compound  space group  functional  remark  formation energy from the elements [eV atom⁻¹]  measured
SSe2Zr3  #155  LDA  -  -1.63  -
CoPdV6  #200  BEEF-vdW  -  -0.11  -
NiPd2Ti  #123  HSE06  -  -0.61  -
Na2S2ScSe2Y  #10  LDA  -  -1.81  -
rubidium hexafluorobromate(V)  #166  PBEsol  -  -1.61  -
AlAuRh2  #123  HSE06  -  -0.48  -
Co2RhSiY2  #12  PET-OMat-S (machine-learned potential)  -  -0.61  -
C3NbTiW  #156  WC  -  -0.56  -
LaNPdSi  #129  PBEsol  -  -1.23  -
CaI6In2Pb  #146  r2SCAN  -  -1.10  -
CaO2Zn  #152  PBEsol  -  -2.18  -
ordered HfSe2Br0.5Cl1.5  #1  rVV10  -  -1.32  -
Cd3Zn5O8  P3m1  r²SCAN+rVV10  -  -1.44  -
ordered AlP0.5Sb0.5  #166  PET-OMAD-S (machine-learned potential)  -  -0.17  -
BaGaPtZn2  #107  MS0  -  -0.49  -
CNZr8  #225  PBEsol  -  -0.55  -
BCHf2  #129  SevenNet-0 (machine-learned potential)  -  -0.74  -
B3NP2  #156  PET-OMAD-S (machine-learned potential)  -  -0.37  -
AgAlSnTe4  #82  BEEF-vdW  -  -0.27  -
Na2O2Zn  #166  r²SCAN+rVV10  doubtful: it includes the strain energy of another functional's geometry  -1.27  Na2O2Zn (phase not stated): formation enthalpy = -188 kcal/mol (298 K)
N5Sc3Y2  #139  LDA  -  -2.43  -
CaMg3N4Sn  #8  LDA  doubtful: it includes the strain energy of another functional's geometry  -0.84  -
VMnSi2  F-43m  PBEsol  -  -0.15  -
Cd2InO6Sb  #146  LDA  -  -1.68  -